First-principles data

| Compound | Space group | Method | Formation enthalpy [eV atom⁻¹] |
|---|---|---|---|
| orthorhombic cesium rubidium neptunium oxide Cs2RbNpO5 | Cmcm | r2SCAN | -2.34 |
| Cs3SnF5 | Cm | r2SCAN | -2.77 |